Computed values

crystal & case & functional & remark & result \\
\hline
AlH$_2$(Me-amd)(ads) on Rh(111) & Me-amd: N,N'-dimethylacetamidinate & rev-vdW-DF2 & a bond is so stretched that an adsorbate may be little more than its pieces; some starts fell apart, so it may be short-lived & shortest interfacial Al–Rh bond, adsorbate Al to surface Rh 2.43 Å; shortest interfacial H–Rh bond, adsorbate H to surface Rh 1.61 Å; maximum Al–N bond distance in the adsorbate 1.93 Å; maximum C–N bond distance in the adsorbate 1.44 Å; d_Al–C of the adsorbed species 2.35 Å; d_C–C of the adsorbed species 1.49 Å \\
Al(N(CH3)2)F adsorbed on Al/Rh-terminated RhAl(110) & - & rev-vdW-DF2 & - & shortest interfacial Al–Rh bond, adsorbate Al to surface Rh 2.54 Å; shortest Al(adsorbate)–Al(surface) bond length 2.71 Å; shortest interfacial N–Al bond, adsorbate N to surface Al 2.05 Å; d_Al–N of the adsorbed species 1.94 Å; d_C–N of the adsorbed species 1.48 Å; d_Al–F of the adsorbed species 1.68 Å \\